LAK gives monoclinic InPt$_{2}$Sr$_{2}$ (C2/c, No. 15) (structure optimized with r2SCAN, axes chosen so that a > c > b) a product of bulk resistivity and electron mean free path ρ$_{0λ}$ (constant λ, conductivity averaged over directions) of 41.9 ×10⁻¹⁶ Ω m².